Computed values

r²SCANh run on Y7Sc4AlN12 [Pm] finished: E_form = -1.88 eV atom⁻¹
DFT (r2SCAN) run on Ni16Dy6Si7 [Pmm2] finished: E_form = -0.60 eV atom⁻¹
r²SCAN+rVV10 run on Na3LuY2P6S18 [P1] finished: E_form = -1.05 eV atom⁻¹
rev-vdW-DF2 run on L-antimony(III) oxyfluoride finished: E_form = -1.86 eV atom⁻¹
DFT (r2SCAN) run on Bi2Ti [Fddd] finished: E_form = -0.16 eV atom⁻¹
HSE06+D3 run on SnCaAs2 [I-42d] finished: E_form = -0.56 eV atom⁻¹
DFT (r2SCAN) run on CaHf2TiRu4 [R-3m] finished: E_form = -0.50 eV atom⁻¹
DFT (r2SCAN) run on SrRuO3 [R-3] finished: E_form = -1.92 eV atom⁻¹
r²SCAN+rVV10 run on KYNb6Cl18 [R3] finished: E_form = -1.85 eV atom⁻¹
DFT (r2SCAN) run on Ti35N36 [P2/m] finished: E_form = -1.93 eV atom⁻¹
DFT (r2SCAN) run on Nb3Co2Au3 [Pmma] finished: E_form = -0.03 eV atom⁻¹
r²SCAN+U run on Ba3Ni6V2O8(AsO4)4 [P1] finished: E_form = -2.00 eV atom⁻¹